First-principles data

cubic yttrium oxide, Ge on the Y site complexed with Si on the Y site, in its lowest form at each charge / HSE06 hybrid DFT (remark: not checked against measurements) / algebraically smallest eigenvalue of Pij, the elastic dipole tensor, in the -2 charge state with EF at the valence-band edge (positive if the crystal expands): -1.9 eV / middle eigenvalue of the elastic dipole tensor, charge state -2, EF at the valence band maximum (positive for lattice expansion): 1.6 eV / elastic dipole tensor, max. principal value (q = -2, EF at VBM, > 0 for expansion): 14.9 eV
Si (silicon), substitutional Te impurity complexed with a substitutional Te impurity, in its lowest form at each charge / r2SCAN meta-GGA / algebraically smallest eigenvalue of Pij, the elastic dipole tensor, in the +1 charge state with EF at the valence-band edge (positive if the crystal expands): 13.8 eV / middle eigenvalue of the elastic dipole tensor, charge state +1, EF at the valence band maximum (positive for lattice expansion): 13.8 eV / elastic dipole tensor, max. principal value (q = +1, EF at VBM, > 0 for expansion): 18.0 eV
beta-Si3N4 in P63/m, Hf on Si's site next to a vacancy of N, in its lowest form at each charge / HSE06 hybrid DFT (remark: the supercell may bias an open shell's anisotropy; not checked against measurements) / lowest principal elastic dipole moment at charge 0 (positive sign: defect expands the lattice): 9.0 eV / second-largest principal component of the elastic dipole tensor for charge state 0 (positive if the defect expands the lattice): 10.6 eV / largest principal value of the elastic dipole tensor in charge state 0 (positive for lattice expansion): 11.7 eV
m-zirconia, C on the O site complexed with Nb on the Zr site, in its lowest form at each charge / DD-r2SCAN (remark: the supercell may bias an open shell's anisotropy; not checked against measurements) / algebraically smallest eigenvalue of Pij, the elastic dipole tensor, in the -2 charge state with EF at the valence-band edge (positive if the crystal expands): 2.6 eV / middle eigenvalue of the elastic dipole tensor, charge state -2, EF at the valence band maximum (positive for lattice expansion): 4.6 eV / elastic dipole tensor, max. principal value (q = -2, EF at VBM, > 0 for expansion): 13.4 eV
α-Al2O3 in R-3c, Ca on Al's site next to Hf on Al's site, in its lowest form at each charge / DD-r2SCAN (remark: the supercell may bias an open shell's anisotropy; not checked against measurements) / algebraically smallest eigenvalue of Pij, the elastic dipole tensor, in the +1 charge state with EF at the valence-band edge (positive if the crystal expands): 37.2 eV / middle eigenvalue of the elastic dipole tensor, charge state +1, EF at the valence band maximum (positive for lattice expansion): 37.6 eV / elastic dipole tensor, max. principal value (q = +1, EF at VBM, > 0 for expansion): 42.6 eV
4H-SiC in P63mc, Ga on Si's site next to vanadium (V, which isn't a vacancy) on Si's site, in its lowest form at each charge / DD-r2SCAN (remark: not checked against measurements) / lowest principal elastic dipole moment at charge 0 (positive sign: defect expands the lattice): 5.5 eV / second-largest principal component of the elastic dipole tensor for charge state 0 (positive if the defect expands the lattice): 10.4 eV / largest principal value of the elastic dipole tensor in charge state 0 (positive for lattice expansion): 11.0 eV
GaN (gallium nitride), Mg on the Ga site complexed with Mn on the Ga site, in its lowest form at each charge / DD-r2SCAN (remark: not checked against measurements) / algebraically smallest eigenvalue of Pij, the elastic dipole tensor, in the -1 charge state with EF at the valence-band edge (positive if the crystal expands): 2.8 eV / middle eigenvalue of the elastic dipole tensor, charge state -1, EF at the valence band maximum (positive for lattice expansion): 7.3 eV / elastic dipole tensor, max. principal value (q = -1, EF at VBM, > 0 for expansion): 8.2 eV
AlN (aluminum nitride), Ca on the Al site complexed with Hf on the Al site, in its lowest form at each charge / r2SCAN meta-GGA (remark: not checked against measurements) / algebraically smallest eigenvalue of Pij, the elastic dipole tensor, in the -1 charge state with EF at the valence-band edge (positive if the crystal expands): 16.5 eV / middle eigenvalue of the elastic dipole tensor, charge state -1, EF at the valence band maximum (positive for lattice expansion): 35.2 eV / elastic dipole tensor, max. principal value (q = -1, EF at VBM, > 0 for expansion): 36.4 eV
α-quartz silica in P3_221, #154, B on the Si site complexed with N on the O site, in its lowest form at each charge / DD-r2SCAN (remark: the supercell may bias an open shell's anisotropy; not checked against measurements) / algebraically smallest eigenvalue of Pij, the elastic dipole tensor, in the +1 charge state with EF at the valence-band edge (positive if the crystal expands): -21.6 eV / middle eigenvalue of the elastic dipole tensor, charge state +1, EF at the valence band maximum (positive for lattice expansion): -2.6 eV / elastic dipole tensor, max. principal value (q = +1, EF at VBM, > 0 for expansion): 9.1 eV
zinc-blende GaAs in F-43m, interstitial Ir, in its lowest form at each charge / r2SCAN meta-GGA / lowest principal elastic dipole moment at charge 0 (positive sign: defect expands the lattice): 5.5 eV / second-largest principal component of the elastic dipole tensor for charge state 0 (positive if the defect expands the lattice): 7.3 eV / largest principal value of the elastic dipole tensor in charge state 0 (positive for lattice expansion): 12.4 eV
InP (indium phosphide), Se on the P site complexed with a H interstitial, in its lowest form at each charge / HSE06 hybrid DFT / lowest principal elastic dipole moment at charge 0 (positive sign: defect expands the lattice): 4.4 eV / second-largest principal component of the elastic dipole tensor for charge state 0 (positive if the defect expands the lattice): 4.4 eV / largest principal value of the elastic dipole tensor in charge state 0 (positive for lattice expansion): 4.7 eV
Ge (germanium), substitutional Hg impurity, in its lowest form at each charge / r2SCAN meta-GGA / algebraically smallest eigenvalue of Pij, the elastic dipole tensor, in the -1 charge state with EF at the valence-band edge (positive if the crystal expands): -0.3 eV / middle eigenvalue of the elastic dipole tensor, charge state -1, EF at the valence band maximum (positive for lattice expansion): 7.2 eV / elastic dipole tensor, max. principal value (q = -1, EF at VBM, > 0 for expansion): 7.2 eV